{"compound": "Nb3Si2", "space_group": "No. 127", "system": "Pb_Si, 1 in 12", "method": "r2SCAN+SOC", "substitution energy E_sub [eV]": 3.42}
{"compound": "SnSi7C2Ge6", "space_group": "No. 8", "system": "P_C (4-fold site), 1 in 6", "method": "optB86b-vdW", "remark": "doubtful: it includes the strain energy of another functional's geometry", "substitution energy E_sub [eV]": -1.14}
{"compound": "Cd2Zn4S3Se3", "space_group": "Pmm2", "system": "As substituting for Se (site 2 of 3), 1 in 6", "method": "PET-MAD-S 1.6+D3(BJ) (machine-learned potential)", "substitution energy E_sub [eV]": 1.96}
{"compound": "RbRuCl6", "space_group": "No. 166", "system": "O_Cl, 1 in 24", "method": "r²SCAN", "substitution energy E_sub [eV]": 0.96}
{"compound": "CN", "space_group": "No. 58", "system": "Ga_N, 1 in 24", "method": "HSE", "substitution energy E_sub [eV]": 6.30}
{"compound": "TaSi2", "space_group": "No. 151", "system": "Re_Si, 1 in 18", "method": "r2SCAN+SOC", "remark": "doubtful: it includes the strain energy of another functional's geometry", "substitution energy E_sub [eV]": 2.23}
{"compound": "beta-Lu2Si2O7", "system": "Se_Si, 1 in 6", "method": "r²SCAN", "substitution energy E_sub [eV]": 8.14}
{"compound": "Al3As2Sb", "space_group": "Pmn21", "system": "Be substituting for Al (next to 4 As), 1 in 12", "method": "r²SCAN", "remark": "doubtful", "substitution energy E_sub [eV]": 1.33}
{"compound": "Hf3Ta2S3Se7", "space_group": "No. 156", "system": "I_Se (site 4 of 7), 1 in 21", "method": "HSE06+D3(BJ)", "substitution energy E_sub [eV]": 0.45}
{"compound": "Mg2RhAl3", "space_group": "R-3m", "system": "Ru substituting for Rh, 1 in 4", "method": "optB86b-vdW", "remark": "doubtful: it includes the strain energy of another functional's geometry", "substitution energy E_sub [eV]": 0.58}
{"compound": "LaRhP", "space_group": "I41md", "system": "C substituting for P, 1 in 10", "method": "GGA-PBEsol", "substitution energy E_sub [eV]": 3.35}
{"compound": "Ge", "space_group": "No. 164", "system": "Cr_Ge, 1 in 36", "method": "r²SCAN", "remark": "doubtful", "substitution energy E_sub [eV]": 1.71}
{"compound": "TiW7", "space_group": "No. 115", "system": "Ag_Ti, 1 in 4", "method": "r2SCAN+SOC", "remark": "doubtful: it includes the strain energy of another functional's geometry", "substitution energy E_sub [eV]": 3.00}
{"compound": "CaSeO3", "space_group": "P21/c", "system": "Sb substituting for Se, 1 in 8", "method": "DFT-LDA", "remark": "doubtful: it includes the strain energy of another functional's geometry", "substitution energy E_sub [eV]": 0.51}
{"compound": "BaCa2Mg2In2", "space_group": "No. 166", "system": "Sn_In, 1 in 8", "method": "GGA-PBEsol", "substitution energy E_sub [eV]": -0.82}
{"compound": "Ta4WSe10", "system": "Sb_Ta (site 4 of 4) in a sheet, 1 in 8", "method": "MACE-MPA-0 (machine-learned potential)", "substitution energy E_sub [eV]": 2.91}